Simulation summary

| Crystal | Space group | Theory | Result |
|---|---|---|---|
| ordered PbTe0.875Se0.125 | Fmm2 | B1WC | theoretical band gap 0.2 eV |
| ordered In3Se0.25S0.75 | R-3m | DFT (PBEsol) | transverse elastic wave velocity in the polycrystal 1.549 km s⁻¹; Debye temperature derived from elastic moduli 177.1 K |